According to ωB97X, Co at the Rh position (Co_Rh) in sodium rhodium selenide NaRhSe₂ (space group R3̄m) (1/7 substitution) has a calculated largest gap near E_F of 5.557 eV and a calculated energy separation between the highest filled and lowest empty states of 5.557 eV.

According to OFR2, Au at the Hg position (Au_Hg) in mercury zinc selenide HgZn₂Se₃ (space group Cc) (1/6 substitution) (remark: doubtful: it includes the strain energy of another functional's geometry) has a substitutional energy of 1.19 eV.

According to r²SCAN+rVV10, Zn substituting for Nb in 1T-NbSe2 (space group P-3m1) (1 in 9) has a lattice constant a of 3.530 Å, a unit-cell parameter c of 6.213 Å, an average bond length at the dopant site (6 nearest neighbors) of 2.619 Å and a volumetric strain based on volume per atom of 1.273 %.

At the r²SCAN-L level, Sn at the Cr position (Sn_Cr) in manganese zinc chromium sulfide MnZnCr₄S₈ (space group I4̄m2) (1/8 substitution) (remark: doubtful: the moment doesn't fit the electron count, so bands are partly filled on this k-mesh) shows a net magnetic moment of the simulation cell (spin only) of 10.1 μB and a maximum spin magnetic moment on a single atom of 4.203 μB.

At the HSE06 level, C at the As position (C_As) in Ga₃Al₃As₂Sb₄ (space group Pmm2) (1/8 substitution) (remark: doubtful: it includes the strain energy of another functional's geometry) shows a substitutional energy of 3.05 eV.

According to BEEF-vdW, a neutral vacancy on the Te sublattice (V_Te) (site 5 of 5) in cadmium zinc telluride Cd₂Zn₃Te₅ (space group Cm) (30 atoms/cell) has a calculated largest gap near E_F of 1.211 eV and a calculated energy separation between the highest filled and lowest empty states of 1.211 eV. In experiments on Cd0.4Zn0.6Te (alloy, zinc blende, F-43m), the optical gap is 1.7 eV (film, direct; thermally evaporated, annealed at 400 C in Ar, UV-VIS-NIR spectroscopy).

According to HISS, the (101̄1) surface of cadmium cobalt fluoride CdCo₂F₆ (space group P3̄1m) (13.2 Å thick) has a total magnetic moment per atom of 0.67 Bohr magnetons per atom.

According to optB88-vdW, Ir at the Co position (Ir_Co) in intermetallic ZrCoNiSn (space group F4̄3m) (1/8 substitution) has a density of states N(E) averaged over approximately E_F ± 0.4 eV of 0.895 states/eV per atom.

According to HSE06, I substituting for Br in a sheet of NbS2Br2 (1 in 12) has an ionization potential of 6.26 eV.

According to SevenNet-l3i5 (machine-learned potential), Ba at the La position (Ba_La) in intermetallic LaRuCo₂ (space group R3m) (1/8 substitution) has a substitutional energy of 1.50 eV.

According to r²SCAN, Cd at the Cu position (Cd_Cu) in silver copper oxide AgCuO₂ (space group P6₃/mmc) (1/8 substitution) has a lattice constant a of 3.010 Å, a unit-cell parameter c of 12.33 Å, an average bond length at the dopant site (6 nearest neighbors) of 2.169 Å and a volumetric strain based on volume per atom of 3.382 %.

At the GGA-PBEsol level, Ni at the Cu position (Ni_Cu) (next to 8 Al and 3 Co) in intermetallic IrCoCu₂Al₆ (space group P3m1) (with 12.5% nickel) shows a density of states N(E) averaged over approximately E_F ± 0.4 eV of 0.312 states/eV per atom.

According to AM05, Zr at the Sc position (Zr_Sc) in intermetallic LaScTiIr₂ (space group I4̄m2) (1/5 substitution) (remark: doubtful: it includes the strain energy of another functional's geometry) has a substitutional energy of 0.09 eV.

At the GGA-PBEsol level, S at the O position (S_O) (5-fold site) in ytterbium chromium oxide YbCrO₃ (space group Pnma) (1/24 substitution) shows a lattice constant a of 5.561 Å, a lattice parameter b of 7.459 Å, a unit-cell parameter c of 5.163 Å, an average bond length at the dopant site (2 nearest neighbors) of 2.184 Å and a volumetric strain based on volume per atom of 2.937 %.

At the r²SCAN level, neutral Rh on the Mn site (Rh_Mn) in intermetallic TiMnRhSn (space group F4̄3m) (32-atom supercell, referenced to the pure elements) (remark: doubtful: it includes the strain energy of another functional's geometry) shows a defect formation energy of -0.14 eV.

At the GGA-PBEsol level, a (110) film of V4WRu (about 8 Å thick, with Rh for the outermost Ru) shows an average distance from each atom to its closest neighbor of 2.509 Å, a thickness between the outermost atoms of 6.359 Å and a distance from a substituted site to the nearest host atom in the film of 2.471 Å.

At the GGA-PBEsol level, the barium indium antimonide BaIn₄Sb₂ (space group C2/m) shows a lattice constant a of 11.91 Å, a lattice parameter b of 5.088 Å and a unit-cell parameter c of 8.938 Å.

According to PET-OMat-S+D3(BJ) (machine-learned potential), the TiSi₃C₄(010) surface (space group Cm) (4.7 Å thick) has a specific surface energy of 2.57 J/m².

According to HSE06, Mn4AlSnC2 (space group P-6m2) (remark: not the ground state) has a density of states N(E) averaged over approximately E_F ± 0.2 eV of 0.344 states/eV per atom, a spin polarisation near the Fermi level of -9.10 % and a maximum spin magnetic moment on a single atom of 2.906 μB.

According to GGA-PBEsol, Zr at the Ti position (Zr_Ti) in intermetallic TiNb₅ (space group C2/m) (1/4 substitution) has a substitutional energy of 0.22 eV.

According to GGA-PBEsol, the intermetallic Mg₅Y(101̄0) surface (space group R32) (8.0 Å thick) has an average distance from each atom to its closest neighbor of 3.124 Å, a vertical distance between the film's topmost and bottommost nuclei of 6.845 Å and a minimum interatomic distance of 3.057 Å.

According to HISS, the (010) surface of cadmium mercury telluride Cd₂HgTe₃ (space group Cc) (13.8 Å thick) has a calculated energy gap of 1.85 eV.

At the GGA-PBEsol level, a (100) film of Au2Ag12In5 (about 13 Å thick (on the ordered crystal's own axes), with Al for the outermost In) shows a density of states N(E) averaged over approximately E_F ± 0.2 eV of 0.354 states/eV per atom.

According to HSE06, Hf₁₅TiZn₄Ge₄C₈ (space group P3m1) has a density of states N(E) averaged over approximately E_F ± 0.4 eV of 0.314 states/eV per atom.